When Ta solute atom at the [1-10]-axis Σ3 symmetric tilt CSL boundary on the (111) plane of bcc Mo (most stable site, one solute atom per 0.69 nm²) is calculated with r2SCAN meta-GGA, the shortest Ta–Mo interatomic distance involving the solute is 2.71 Å, the Bader charge on the Ta solute atom is 0.67 e and the site volume of the Ta solute from Voronoi tessellation is 17.7 Å3.
We ran r2SCAN meta-GGA on Ta at the coincidence interface of Mo(110) with bcc Ta(110) (most stable site, one solute atom per 0.63 nm², matched at 9:8 surface cells, rotated by 19.5°, Ta strained by 1.1% and 1.1%) (remark: an idealized interface, with no sites tried inside the Ta; an atom of the conductor has entered the other material) and found that its shortest Ta–Mo interatomic distance involving the solute is 2.73 Å, its Bader charge on the Ta solute atom is 0.60 e and its site volume of the Ta solute from Voronoi tessellation is 15.9 Å3.